Simulation summary

HZO (HfZrO4) [No. 7], point defect C(O), polar orthorhombic phase, Hf and Zr in alternate (001) planes, charge +3, at a 4-fold site of O, C1 symmetry, local vibrational mode: the 2nd highest of 2, an asymmetric O-C-O stretch; PBEsol at r2SCAN's lattice (remark: its lab check passed, but had no case like this); mode frequency (harmonic): 1011 1/cm
single O atom inserted into amorphous Ni60Nb40, in one cell, at the highest saddle of the easiest endless path, with nearby atoms Nb 1.96, Ni 1.97, Nb 2.01, Ni 2.09, Nb 2.19 Å away, without zero-point energy; PBEsol on rescaled r2SCAN geometries (remark: not checked against measurements; for H in metallic glasses such barriers are mostly above the measured ones; a learned potential made the glass); energy barrier to permeation per permeating atom measured from gas-phase O2 (S = 1): -1.72 eV; activation barrier for diffusion: 1.87 eV
amorphous Ta2O5 surface with a coverage of 4.7 OH/nm², etch step *Ta + *OH + HF(g) → *Ta-F + H2O(g) (HF turning OH into H2O), r(Ta–O) 1.90, 1.90, 1.90, 2.04, 2.09 and 2.10 Å in the initial state, 1.27 nm² cell; RPBE//r2SCAN+rVV10 (remark: not checked against measurements; a higher saddle may lie on the way; one patch of a glass that a learned potential made; other bonds change too; the saddle covers only a later part of the step; the surface is metastable, as it has a lower form); activation barrier relative to the adsorbed reactants: 0.74 eV
beta-silicon nitride, P(Si)–Ge(Si) pair, total magnetic moment 0 μB for q = -1 and 1 μB for q = -2, metastable configuration at q = -2; r2SCAN + one-dimensional multiphonon theory with HSE06 coupling (remark: it has rearranged away from the named sites; one charge is never the lowest (negative U); such values missed their lab check badly, and real capture can be far faster); direct MPE electron capture cross section at 300 K (initial charge -1): 9.7e-20 cm²
α-alumina [No. 167], Si(Al)–Ca(Al) pair, ground-state structure at each charge state q; r²SCAN (remark: not checked against measurements); trap level E_t − E_v (+/0): 0.12 eV; pressure coefficient of the (+1/0) charge transition level with respect to the valence band edge: -4 meV/GPa; pressure coefficient of E_C − ε(+1/0): 54 meV/GPa
tetragonal strontium titanate, point defect Co(Ti), total magnetic moment 3 μB for q = 0 and 4 μB for q = -1, metastable configuration at q = 0; DD-r2SCAN (remark: depends on the cell's size; may include a distortion of the host itself; from an extrapolated curve; such values missed their lab check); Franck–Condon shift d_FC in charge state 0, from the geometry of charge state -1: 1.14 eV; Huang–Rhys S of the final charge state 0 after a vertical transition at the geometry of charge state -1: 26
missing oxygen atom with 2 added hydrogen atoms near the Si(001)/Si4O5N2 interface, z = 4.7 Å into amorphous Si4O5N2, with z = 0 at interface 1; r²SCAN (remark: one site in one model; its depth differs with its charge; not checked against measurements); E_B (positive = exothermic binding) from 2 atomic H, same charge 0 on both sides of the reaction: 7.30 eV; dissociation energy into 2 free H atoms, Fermi level at midgap of Si: 7.30 eV; binding energy vs. 2 free H atoms (bound if > 0), Fermi energy at the conduction-band minimum of Si: 7.30 eV
bare (110)-oriented tungsten surface, C atom (bonded to H and 2 C, and to W of the surface; one of 4 alike) of intact adsorbed MgCp2, coverage 0.88 × 10¹⁴ cm⁻²; r2SCAN+rVV10 (remark: partly dissociated, with a bond stretched by over 18%); C-H bond distance: 1.09 Å; d_min(C–C): 1.44 Å; max. C-C bond distance: 1.50 Å; d(C–W_surf): 2.26 Å; height above the topmost non-hydrogen atom of the adsorbate-free surface: 2.4 Å
orthorhombic antipolar HfO2 (space group No. 61, Pbca) containing calcium on 6.25% of its cation sites and charge-balancing oxygen vacancies on 3.12% of its O sites, coherent with the (111) plane of the polar phase at 0% biaxial strain, in its own most stable orientation, one SQS supercell (Hf30Ca2O62); LDA (remark: not checked against measurements); short lattice constant of the pseudocubic cell: 4.958 Å; intermediate pseudocubic lattice parameter: 5.042 Å; longest cell edge in the pseudocubic setting: 5.194 Å
amorphous silicon oxycarbide with 9% C and no H (modelled as Si42C10O64), reaction Si-O + CH3OH → Si-OCH3 + H-O of one molecule with one Si-O bond, at one 1.67 Å bond picked for a low transition state, with the attacked Si bonded to 4 O, and the leaving O to 2 Si at an angle of 158° to the bond; PBE0-D3(BJ) on r2SCAN+rVV10 geometries (remark: barely checked against measurements; the glass is a bond-switching model; other bonds change too; probably about 0.2 eV too low, to judge by coupled cluster on molecules; includes the molecule's move from another atom, where it may react more easily); energy barrier relative to the most stable pre-reaction complex at the bond: 0.59 eV
clean C54-TiSi2(001) slab, N atom (in C6H18HfN3; bonded to 2 C and Hf, and to Ti of the surface; one of 2 alike) of reacted HfCp(NMe2)3 (split into C6H18HfN3 (on Si and Ti) and C5H5 (on Ti)), coverage 0.64 × 10¹⁴ cm⁻²; r2SCAN+rVV10 (remark: the thin slab distorts; the surface is metastable, as it has a lower form; other products may be lower); distance from N to its nearest bonded C neighbour: 1.47 Å; d_max(N–C): 1.48 Å; N-Hf bond distance: 2.22 Å; d(N–Ti_surf): 2.21 Å; height above the topmost non-hydrogen atom of the adsorbate-free surface: 2.3 Å
(101)-oriented alpha-cristobalite SiO2 with 4.9 Q3 Si-OH surface sites per nm², band of the Ru-O stretch of OH bonded to Ru (mixed with the Ru-O stretch of O bonded to Ru and Si; one mode per cell) at the reacting site after the step O-Ru(C5H5)* + H2O + H2O → O-Ru(OH)* + CpH + H2O (earlier: RuCp2 binds at O-H and loses Cp as CpH), cell area 1.6 nm²; GGA-PBEsol (remark: such values missed their lab check in r2SCAN+rVV10; the product may have lower forms; less sure, as it couples to atoms that were held); harmonic normal-mode frequency: 612 1/cm
amorphous In-Ga oxide (In:Ga = 1:1), O atom (bonded to 2 In and 2 Ga at 1.90 to 2.20 Å), defect-free, quenched sample 6; HSE06 on r2SCAN geometries (remark: such values missed their lab check; a learned potential made the glass; the sign means little, as η is near 1); ¹⁷O quadrupole coupling constant (C_Q): 1.55 MHz
tetragonal (P42/nmc) HfO2 with Sc on 3.12% of the cation sites and V on 3.12% of the cation sites, stress-free, one quasi-random Hf30ScVO64 cell; r2SCAN+rVV10; effective coordination number of scandium: 6.5; mean bond length at Sc sites: 2.159 Å; effective coordination number of hafnium: 6.5; mean bond length at Hf sites: 2.130 Å; effective coordination number of vanadium: 4.0; mean bond length at V sites: 1.740 Å
single Co atom adsorbed on TiN(111) with a monolayer of NH in the positions the next N layer would occupy; r2SCAN+rVV10 (remark: an idealized termination); shortest distance to an H atom at the transition state of the lowest-barrier hop: 1.53 Å; transition-state height above the clean surface's topmost atom, for the lowest-barrier hop: -0.09 Å; QTAIM (Bader) charge at the saddle point of the lowest-barrier hop: 0.73 e; absolute Hirshfeld spin moment of the adatom at the saddle point of the easiest hop: 1.42 μ_B
zinc blende AlN co-doped with 16.7% Be and 16.7% Si on the cation sites, stress-free, Al32Be8Si8N48 SQS supercell, one configuration; r2SCAN+rVV10; effective coordination number of aluminum: 3.9; mean bond length at Al sites: 1.876 Å; effective coordination number of silicon: 3.9; mean bond length at Si sites: 1.762 Å; effective coordination number of beryllium: 3.8; mean bond length at Be sites: 1.797 Å
monoclinic hafnium oxide, Zr(Hf)–Mg(Hf) pair, charge -2, atom: Zr with 7 O at 1.99 to 2.32 Å, part of the defect; r²SCAN; ground-state partial charge on zirconium from Bader analysis: 2.64 e
zinc-blende GeSi [No. 216], O(i)–V(Ge) pair, an ordered alloy, charge 0, C2v symmetry, local vibrational mode: the 3rd highest of 5, mostly of atoms other than the defect's O; PBEsol at r2SCAN's lattice; harmonic vibrational frequency (64-site supercell, single k-point): 411 1/cm
Cl diffusion along the coincidence interface of Cu(111) with Ru(0001), 13:12 coincidence cell, rotation angle 16.1°, Ru strained by -2.7% and -2.7%; GGA-PBEsol (remark: the same calculation in r2SCAN missed its lab check; an idealized interface); relative energy of substitutional Cl, referenced to the most stable Cl state there: 0.00 eV; ΔE(Cl_Cu–V_Cu) vs. the lowest-energy Cl configuration there: 0.08 eV; relative energy of the Cl interstitial or interstitialcy, referenced to the most stable Cl state there: 1.30 eV
O2 on a (2×2)-O overlayer at fcc hollows on Pt(111), θ_O = 1/4 ML, not dissociated, surface concentration 0.94E14 cm-2; vdW-DF2 (remark: not checked against measurements); binding energy to the surface (negative if bound): -0.33 eV
B2H6 adsorbate on a substrate-free WSe2 monolayer, not dissociated, surface concentration 0.66E14 cm-2; RPBE-D3//r2SCAN+rVV10 (remark: not checked against measurements); binding energy to the surface (negative if bound): -0.28 eV
CCHCHCHC(ads) → CCHCCHC(ads) + H(ads) on TiSi(210) (Si termination, b < c < a setting); optB88-vdW//rev-vdW-DF2 (remark: the same calculation in rev-vdW-DF2 missed its lab check); reaction barrier measured from the adsorbed reactant: 1.24 eV
Ga-on-Si substitution near the Si3N4/polar Al0.25Ga0.75N interfaces, 4.0 Å into amorphous Si3N4 from interface 1 (metal-polar Al0.25Ga0.75N(0001)/Si3N4), site bonded to 4 N; HISS (remark: one site in one model; its rebonding leaves an atom further out short of a bond; involves a charge at which the stack's own anions bond to each other; the same calculation in HSE06 missed its lab check); Fermi level position above the Al0.25Ga0.75N VBM where the stable charge state changes between +1 and -1: 1.38 eV
ZnO(10-10) (wurtzite, clean surface), O atom (in C9H21O3Ti; bonded to C and Ti) of the adsorbed product of the step Ti(OiPr)4 → Ti(OiPr)3* + OiPr*, coverage 0.75 × 10¹⁴ cm⁻²; r2SCAN+rVV10 (remark: the product may have lower forms); O-C bond distance: 1.42 Å; O-Ti bond distance: 1.77 Å; height above the topmost non-hydrogen atom of the adsorbate-free surface: 2.6 Å
In-Zn-O in the amorphous phase (In:Zn at. ratio 1:2), O atom (bonded to 1 In and 3 Zn; 3.46 Å from the defect) at interstitial H (charge +1; as a hydroxyl; nearest metals Zn at 2.4 Å, Zn at 2.5 Å, In at 2.7 Å, In at 2.7 Å and Zn at 3.0 Å); r²SCAN (remark: not checked against measurements; a learned potential made the glass; without the cell's charged background, about 0.2 eV higher per unit of positive charge; with the core hole its sign may differ); initial-state chemical shift of the O 1s binding energy from its mean in the defect-free film: 0.53 eV; O 1s binding energy shift without final-state effects, relative to the same atom in the absence of the defect: 0.11 eV
SiH3SiH2SiH2 adsorbed on Si-terminated NbSi2(10-12) precovered with 5.2 I per nm², 1.53 nm² cell; rev-vdW-DF2 (remark: this method missed its lab check on clean surfaces; the layer rearranges into a higher form than its reference, and a lower one may exist); formation energy with SiH4(g) and H2(g) as reference states: -0.77 eV
splitting of surface-bound NiI2 into surface-bound NiI and one iodine adatom on the nickel/silicon-terminated (010) face of NiSi (b the shortest axis, c the longest); rev-vdW-DF2; breaking Ni-I bond distance at the TS: 3.10 Å; magnitude of the imaginary vibrational wavenumber at the saddle point, slab kept rigid: 24 1/cm; net charge on the adsorbate at the saddle point (Bader partitioning): -0.76 e; ZPE correction to E_a,fwd: -0.01 eV
amorphous In-Ga oxide (In:Ga = 3:1), In atom (bonded to 5 O and 1 H; to 6 O without the defect; 2.36 Å from the defect) (the lower in coupling of 2 such) at an O vacancy holding two H (charge +2; as one H on metal and a hydroxyl; the missing O was bonded to 2 In and 2 Ga; nearest metals Ga at 1.8 Å, In at 2.4 Å, Ga at 2.4 Å, In at 2.4 Å and Ga at 3.4 Å); LAK on r2SCAN geometries (remark: such values missed their lab check, which had only other elements; a learned potential made the glass); QCC C_Q for In-115: -275 MHz
4H-SiC [P63mc], B on Si's site next to Be on Si's site, 4H polytype, charge -1, C1 symmetry, local vibrational mode: the highest of 3, mainly a stretch of C-B; PBEsol at r2SCAN's lattice (remark: may lie within the host's longitudinal optical band); mode frequency (harmonic): 958 1/cm
In-Ga-O in the amorphous phase (In:Ga at. ratio 1:2), In atom (bonded to 5 O at 2.12 to 2.21 Å), defect-free quenched configuration #8; r²SCAN (remark: such values missed their lab check, which had only other elements; a learned potential made the glass); QCC C_Q for In-115: -172 MHz; η (EFG): 0.84
HfF4(100), ligand transfer F* + HBr → Br* + HF, which hands Br to a top Hf atom (originally bonded to 6 F), 1.52 nm² cell; RPBE//r2SCAN+rVV10 (remark: r2SCAN+rVV10 missed its lab check on barriers; a lower path may exist; a more strongly bound state lies off this path); overall barrier height with desorption, max(E_j − E_i) for state j after state i: 0.53 eV
aqueous cleavage of the Si-Si bond of SiH3-SiH3 (a cluster model of silicon) by F⁻, 6 extra explicit H2O, [etchant] = 1 M, associative pathway; ωB97M-V/SMD//B3LYP-D4 (remark: this method missed its lab check); electronic energy of the reactant complex relative to the isolated reactants: -18.1 kJ mol⁻¹; electronic energy of the first saddle point (Si–F bond formation) measured from the separated reactants: 12.8 kJ mol⁻¹; electronic energy of intermediate 1 (adduct) referenced to the infinitely separated reactants: 2.9 kJ mol⁻¹; electronic energy of IM2 (bond cleaved, new group attached to the centre) with respect to the isolated reactants: 39.6 kJ mol⁻¹; relative electronic energy of intermediate 3 (bond cleaved, new group bound to the central atom) vs. separated reactants: 33.3 kJ mol⁻¹; E_el(TS4, H transfer) − E_el(separated reactants): 44.3 kJ mol⁻¹